r2SCAN+rVV10 run on RuPt [P4/mmm], (110) surface, 9.5 Å film finished: DOS within ~0.2 eV of E_F = 1.364 states/eV per atom
GGA-PBEsol run on Sr2Pd2Ag [P4/mbm], (100) surface, 7.4 Å film (remark: doubtful) finished: DOS within ~0.2 eV of E_F = 0.340 states/eV per atom
GGA-PBEsol run on tetragonal GaZn2Co2(100) surface [P4/mbm], 8.8 Å film finished: DOS within ~0.2 eV of E_F = 0.704 states/eV per atom, spin polarization ratio near the Fermi energy = -45.92 %, largest atomic spin magnetic moment = 1.265 μB
r²SCAN run on BaAg2GaGe [P4/nmm] (remark: doubtful) finished: DOS within ~0.2 eV of E_F = 0.469 states/eV per atom
r2SCAN+SOC run on tetragonal Cu3Ag7 [P4/mmm] finished: DOS within ~0.2 eV of E_F = 0.279 states/eV per atom
HSEsol run on tetragonal AlCu2LaMg [I-4m2] finished: DOS within ~0.2 eV of E_F = 0.664 states/eV per atom
HSE run on tetragonal Cu2NpGe2(100) surface [I4/mmm], 4.0 Å film finished: DOS within ~0.2 eV of E_F = 0.220 states/eV per atom, spin polarization ratio near the Fermi energy = 12.33 %, largest atomic spin magnetic moment = 3.785 μB
OFR2 run on tetragonal Mg2Ba3 [P4/mmm] finished: DOS within ~0.2 eV of E_F = 1.068 states/eV per atom